DFT results

When SbSe2 (space group C2/m, No. 12) is calculated with SevenNet-l3i5+D3(BJ) (machine-learned potential), the atomic volume is 27 Å^3/atom.
We ran r²SCAN on Sn4Cd4S4Te3Se (space group Fmm2, No. 42) and found that its formation energy from the elements is -0.4 eV per atom.